Computed values

r2SCAN+rVV10 gives a neutral Ge atom on In's site in clean InP (110) facet (lateral cell area of 1.47 nm²) a q(Ge) from Bader partitioning, first atomic layer of 0.54 e, a Bader partial charge on germanium in the 2nd atomic layer of 0.74 e, a third-layer Ge Bader charge of 0.73 e, a Bader charge of Ge in layer 4 of 0.66 e and a Ge Bader charge, sixth atomic layer of 0.66 e.
r2SCAN gives Ge on Al's site in Al8SbAs7 in F-43m (an ordered alloy, on the 16e site with 3 As + 1 Sb neighbours at a mean 2.49 Å) a Bader charge of the Ge atom in charge state +1 of 0.41 e.